First-principles data

| Formula | Functional | d(Cu)_min at the bottom of the step [Å] | Bader atomic charge at the step foot [e] | Unsigned Hirshfeld atomic spin moment at the foot of the step [μB] |
|---|---|---|---|---|
| isolated Cr adatom at the A-type step (square microfacet) of Cu(111) | r2SCAN+rVV10 | 2.56 | 0.59 | 4.36 |